DFT results

formula	symmetry	case	method	result
ordered Rb$_{0.5}$K$_{0.5}$CuO$_2$	Amm2, #38	-	DFT-PBEsol	d$_{max}$ from Rb to its first coordination shell 2.878 Å
ordered Cs$_{0.75}$Rb$_{0.25}$F	Cmmm, #65	uniaxial strain ε = -1.5% along [100]	DFT-PBE	d$_{max}$ from Rb to its first coordination shell 2.959 Å; strain averaged over the two transverse directions 0.466 %